First-principles data

PBEsol gives copper containing trace antimony at 230 °C a solute-vacancy binding energy of 0.471 eV and a solute's relaxation volume of 10.9 Å³.